{"compound": "TaS2", "space_group": "R-3m, No. 166", "system": "indium incorporated on the tantalum sublattice, with 25% indium", "method": "r2SCAN+D3(BJ)", "density of states within about 0.4 eV of the Fermi energy [states/eV per atom]": 0.341}
{"compound": "Ni6In2BiSb", "space_group": "P-6m2", "system": "neutral Sb-on-In antisite, 30-atom cell", "method": "HSE12s", "density of states within about 0.4 eV of the Fermi energy [states/eV per atom]": 0.386}
{"compound": "Ca4FePtO8", "space_group": "Cmmm, No. 65", "method": "r2SCAN meta-GGA", "density of states within about 0.4 eV of the Fermi energy [states/eV per atom]": 0.231, "spin polarization near the Fermi level [%]": 8.23, "maximum site-projected spin moment [μB]": 3.313}
{"compound": "Co7Pd2Ni5", "space_group": "P3m1, No. 156", "system": "aluminum incorporated on the cobalt sublattice (site 6 of 7), with 14.3% aluminum", "method": "HSE12s", "remark": "doubtful: the run may have ended in a false, metastable or unconverged electronic or spin state", "density of states within about 0.4 eV of the Fermi energy [states/eV per atom]": 0.313, "spin polarization near the Fermi level [%]": -25.56, "net spin magnetisation per cell [μB]": 17.44, "maximum site-projected spin moment [μB]": 2.308}
{"compound": "ScPt7", "space_group": "Fm-3m, No. 225", "method": "TM", "density of states within about 0.4 eV of the Fermi energy [states/eV per atom]": 0.951}
{"compound": "V2AlC MAX phase", "space_group": "P63/mmc, No. 194", "system": "antimony incorporated on the aluminum sublattice, site fraction 1/8", "method": "vdW-DF2", "density of states within about 0.4 eV of the Fermi energy [states/eV per atom]": 0.606}
{"compound": "Ba2Ru7O18", "space_group": "P-1", "system": "Mn substituting for Ru (site 3 of 4), 1 in 7", "method": "SOGGA", "remark": "doubtful", "density of states within about 0.4 eV of the Fermi energy [states/eV per atom]": 0.693, "spin polarization near the Fermi level [%]": -0.44, "net spin magnetisation per cell [μB]": 2.325, "maximum site-projected spin moment [μB]": 2.357}
{"compound": "Ni4Au", "space_group": "C2/m, No. 12", "method": "DFT-LDA", "density of states within about 0.4 eV of the Fermi energy [states/eV per atom]": 1.577, "spin polarization near the Fermi level [%]": -58.92, "maximum site-projected spin moment [μB]": 0.610}
{"compound": "CaMg2Cu2", "space_group": "I4/mmm", "method": "HSE06 hybrid DFT", "density of states within about 0.4 eV of the Fermi energy [states/eV per atom]": 0.385}
{"compound": "Zr4ZnGa", "space_group": "I422", "method": "r2SCAN meta-GGA", "density of states within about 0.4 eV of the Fermi energy [states/eV per atom]": 0.936}
{"compound": "ZrAuGa", "space_group": "Pnma, No. 62", "system": "lead incorporated on the gallium sublattice, site fraction 1/8", "method": "GGA-PBEsol", "density of states within about 0.4 eV of the Fermi energy [states/eV per atom]": 0.436}
{"compound": "RhPtGe", "space_group": "F-43m", "system": "Pd substituting for Rh, 1 in 8", "method": "r2SCAN-L", "density of states within about 0.4 eV of the Fermi energy [states/eV per atom]": 0.324}
{"compound": "Pd6CuBi", "space_group": "P4/mmm", "system": "neutral Pd-on-Bi antisite, 32-atom cell", "method": "GGA-PBEsol", "density of states within about 0.4 eV of the Fermi energy [states/eV per atom]": 0.983}
{"compound": "SnGe8Si", "space_group": "R3m", "method": "r2SCAN meta-GGA", "density of states within about 0.4 eV of the Fermi energy [states/eV per atom]": 0.039}
{"compound": "V5S8", "space_group": "C2/m, No. 12", "system": "zinc incorporated on the vanadium sublattice (site 1 of 3), site fraction 1/10", "method": "DFT-LDA", "density of states within about 0.4 eV of the Fermi energy [states/eV per atom]": 0.682, "spin polarization near the Fermi level [%]": 9.07, "net spin magnetisation per cell [μB]": 1.122, "maximum site-projected spin moment [μB]": 1.297}
{"compound": "A15 Ti3Ir", "system": "scandium incorporated on the titanium sublattice, site fraction 1/24", "method": "GGA-PBEsol", "remark": "doubtful: the average over energy may be far from the value at the Fermi level itself, and can even change the other way", "density of states within about 0.4 eV of the Fermi energy [states/eV per atom]": 1.330}